Calculated properties

cubic Lu₃Sb₅O₁₂ (No. 217)
functional: r2SCAN meta-GGA
volumetric mass density: 7.26 g/cm^3
formation energy with respect to competing phases: -39 meV atom⁻¹
E_coh per atom: 5.37 eV atom⁻¹

triclinic Ti₁₆Ge₈O₄₇Se (No. 1)
functional: HSE06 hybrid DFT
cell volume per atom: 19.7 A^3/atom